Calculated properties

Calculations on adsorbed CH3NCH2 on Mo(110) with detailed balance with unit sticking on rev-vdW-DF2 (remark: this method missed its lab check on binding energies) yield a log10 k_des (s⁻¹) at 200 °C of -10.3, a log10 k_des (s⁻¹) at 300 °C of -5.4 and a log10 k_des (s⁻¹) at 400 °C of -2.0.
Calculations on a free-standing Hf0.5Zr0.5O2 slab (parent phase: polar orthorhombic Pca21, orientation: (100), cation layers: 6) (polar axis: c, ordering: alternate Hf and Zr planes, adsorbate loading per face: 2 H2O per 26 Å²) with HSE06 on r2SCAN+rVV10 geometries (remark: not checked against measurements) yield an energy measured from the monoclinic (P21/c) bulk and a reservoir of free H2O at 0 K of 72.7 meV per cation and an energy of the uncleaved crystal above the bulk monoclinic phase (space group P21/c) of 66.5 meV per cation.
With r2SCAN+rVV10//rev-vdW-DF2, we obtain for adsorbed CH3C(O)NC on Co(0001) (remark: the same calculation in rev-vdW-DF2 missed its lab check) a formation energy referenced to gas-phase CH4, NH3, H2O and H2 of 4.29 eV.
Calculations on the band of the rock of CH3 bonded to Si (the highest in wavenumber of 3 such; 3 modes per cell) at the reacting site after the step O-H* + SiMe3Cl → O-SiMe3* + HCl on hydroxylated (-111) face of monoclinic-phase HfO2 with singly coordinated OH at 2.3 nm⁻² and bridging OH at 2.3 nm⁻² (computational cell 1.3 nm² in area) with r2SCAN+rVV10 (remark: not checked against measurements; the product may have lower forms) yield an infrared intensity per cell for polarization perpendicular to the surface of 19 km/mol.
With binary-encounter-Bethe (BEB) theory on Hartree-Fock orbitals with an ωB97M-V threshold, we obtain for gaseous SiH2(NH2) (name: amidodihydridosilicon) (remark: not checked against measurements) a total electron-impact ionization cross section at 50 eV of 6.65 Å², a total electron-impact ionization cross section at 70 eV of 6.81 Å², a total electron-impact ionization cross section at 100 eV of 6.44 Å², a total electron-impact ionization cross section at 200 eV of 4.91 Å², a total electron-impact ionization cross section at 500 eV of 2.80 Å² and a total electron-impact ionization cross section at 1000 eV of 1.67 Å².
With r2SCAN on HSE06 geometries, we obtain for the Sn_Si defect in β-Si3N4 (charge -1, spin 1/2, about Cs symmetry, nucleus: Si with 4 N at 1.69 to 1.77 Å, 3.0 Å from the atom with the most spin, mean of 2 alike) (remark: this charge is never the stable one) a Voronoi spin population of the atom of 0.004 electrons.
Calculations on the gas-phase reaction W(NtBu)2(OiPr)2 → W(NtBu)2H(OiPr) + Me2CO with r2SCAN-D4//PBE0-D3(BJ) (remark: not checked against measurements) yield a Δ‡H at 298 K (one step) of 152.8 kJ mol⁻¹.
With rev-vdW-DF2, we obtain for the reaction (MeCp)* → cyclo[C(CH2)CHCHCHCH]* + H* on Pt(111) (remark: not checked against measurements) a reaction energy at infinite separation of the adsorbed species of -0.33 eV.
With HSE06 (relaxed in HSE06), we obtain for O-site vacancy in amorphous quaternary In–Ga–Zn–O, In:Ga:Zn = 5:1:6 (structure 1, 162 atoms per cell, EF = EC, μ = ½E(O2)) (remark: a learned potential made the glass; not checked against measurements; the highest saddle's energy is only estimated) a formation energy of the most stable site plus percolation barrier for migration, charge +2 of 2.59 eV.
Calculations on MoCl5 adsorbed on a full inhibitor layer of CF3COOH (bound by CF3COOH + OH* → C2O2F3* + H2O; 3.4 per nm²) on a-SiO2 with a surface OH coverage of 4.1 per nm² (1.45 nm² of surface per supercell) with optB88-vdW//r2SCAN+rVV10 (remark: not checked against measurements; one patch of a glass that a learned potential made; the slab has a lower form) yield a molecular adsorption energy (negative if bound) of -0.75 eV.
Calculations on an O atom (bonded to 3 Ga; 3.67 Å from the defect) at an O vacancy holding one H (charge +1; as H on metal; the missing O was bonded to 1 In and 2 Ga; nearest metals Ga at 1.9 Å, Ga at 2.1 Å, In at 2.3 Å, Zn at 2.8 Å and Zn at 3.1 Å) in InGaZnO4 (amorphous) with DFT (r2SCAN) (remark: such values missed their lab check; a learned potential made the glass; includes a lasting rearrangement of the glass) yield a ¹⁷O QCC (C_Q) of 5.14 MHz and an electric field gradient asymmetry parameter of 0.23.
Calculations on the Σ29 (423)[11-2] symmetric tilt grain boundary in CsCl-type NiAl with r2SCAN + Landauer transport (remark: this method missed its lab check on pure metals' clean boundaries) yield a Sharvin-corrected specific resistance of 0.517 fΩ m², a ⟨R⟩, average electron reflection probability of 35.4 % and a Landauer G/A of 0.6843 ×10¹⁵ S/m².
Calculations on the gas-phase dissociative electron attachment e⁻ + WO2(NMe2)2 → WO2(NMe2) + NMe2⁻ with B2GP-PLYP-D3(BJ)//ωB97X-D3(BJ) (remark: not checked against measurements) yield a 0 K thermochemical limit for the reaction of 3.54 eV.
Calculations on CCCC* → CCC* + C* on Ru(0001) with rev-vdW-DF2 (remark: not checked against measurements) yield a reaction energy at infinite separation of the adsorbed species of -0.69 eV.
Calculations on gaseous VO(OH)2 (name: dihydroxooxovanadium) with ωB97M-V//ωB97X-D3(BJ) yield a V 3d character of the excess-electron orbital in the relaxed anion of 83 %, an O 2p character of the excess-electron orbital in the relaxed anion of 13 %, a portion of the geometry-optimised anion's extra-electron orbital falling outside the shells occupied in the free atoms of 4 % and a r_rms of the extra electron's orbital in the relaxed anion of 1.1 Å.
With HSE06-D3(BJ)//r2SCAN+rVV10, we obtain for the reaction [C6H6N]* + Mo(C6H6)2 → [C6H6N]Mo(C6H6)* + C6H6 at a full inhibitor layer of aniline (bound by aniline + OH* → C6H6N* + H2O; 4.5 per nm²), less one molecule per cell, on a-Al2O3 with a surface OH coverage of 7.2 per nm² (1.11 nm² of surface per supercell) (remark: not checked against measurements; a structure isn't fully relaxed; from a constrained structure, not a true saddle; one patch of a glass that a learned potential made; the slab has a lower form; the true top may be higher) a saddle-point energy relative to the isolated reactants of 1.98 eV.